With MEAM (force field), we obtain for Fe5CoNi4 (P2/m) (+1% biaxial strain in the (001) plane) a volume per atom of 12 A^3/atom.
Calculations on MgCd2SeTe2 (Cm, #8) (+1.5% uniaxial strain along [010]) with PBEsol yield a maximum first-shell bond length around magnesium of 2.795 angstrom and an average Poisson strain of -0.530 %.
Calculations on Au3Pd4Sn2 (P-3m1) (on the lattice of Au3In4Sn2) with PBEsol yield an average nearest-neighbor distance of 2.696 angstrom and an average first-shell bond length around the Pd site of 2.963 angstrom.
With PBE, we obtain for Cu2Co3Ni3 (P4mm) an average DOS within approximately ±0.2 eV of the Fermi level of 1.119 states/eV per atom, a spin polarization P close to the Fermi level of -69.01 % and a largest on-site spin moment of 1.713 Bohr magnetons.